DFT results

Crystal & Space group & System & Method & γ$_{surf}$ [J/m^2] \\
\hline
tetragonal Ti$_2$Ca$_2$SrO$_7$ (100) surface & I4/mmm, no. 139 & - & r²SCAN & 1.12 \\
tetragonal Ba$_3$SiO$_5$ (101) surface & I4/mcm, no. 140 & - & r²SCAN & 0.80 \\
cubic GaZnMn$_6$N$_2$ (111) surface & Fm$\bar{3}$m, no. 225 & - & r²SCAN & 1.54 \\
V4Ga2CN & P-3m1 & (10-10) surface & r²SCAN & 1.84 \\
tetragonal SrO$_2$ (001) surface & I4/mmm, no. 139 & - & r²SCAN & 0.32 \\
tetragonal Zn$_2$CdZr (100) surface & P4/mmm, no. 123 & - & r²SCAN & 1.41 \\
Li15AgTa16O48 & P-1 & (011) surface & r²SCAN & 0.76 \\
rhombohedral OsV$_3$Ta$_2$ (11$\bar{2}$6) surface & R$\bar{3}$m, no. 166 & - & r²SCAN & 3.44 \\
tetragonal TaTe$_4$ (210) surface & P4/mcc, no. 124 & - & PBEsol & 0.22 \\
LaTiGe3 & P63/mmc & (30-31) surface & r²SCAN & 1.26 \\
rhombohedral Mo$_2$VTi$_2$ (01$\bar{1}$8) surface & R$\bar{3}$m, no. 166 & - & PBEsol & 2.55 \\
orthorhombic ordered Cd$_{0.25}$Zn$_{0.75}$O (010) surface & Pmn2$_1$, no. 31 & - & r²SCAN & 0.99 \\
ScCoSn & Pnma & (210) surface & r²SCAN & 1.40 \\
hexagonal GaRhU (11$\bar{2}$1) surface & P$\bar{6}$2m, no. 189 & - & r²SCAN & 1.36 \\
tetragonal Al$_8$Fe$_4$Th (101) surface & I4/mmm, no. 139 & - & r²SCAN & 1.77 \\
Ta4N5 & I4/m & (100) surface & r2SCAN+rVV10 & 2.25 \\